First-principles data

a single Hf adatom at an A step (with a square microfacet) of Hf(0001); RPBE (remark: the same calculation in r2SCAN+rVV10 missed its lab check on barriers; the slab's magnetism may be an artefact); upper-terrace diffusion barrier (hopping): 0.010 eV; E<sub>d</sub> for hopping along the lower side of the step edge: 0.695 eV; downhill hopping barrier across the step, from the upper edge: 1.631 eV; E<sub>ES</sub> (hopping), descent saddle relative to terrace saddle: 1.533 eV; step-descent barrier by exchange, from the upper step edge: 0.724 eV; ES barrier for descent by exchange, E<sub>saddle</sub>(step) − E<sub>saddle</sub>(terrace): 0.626 eV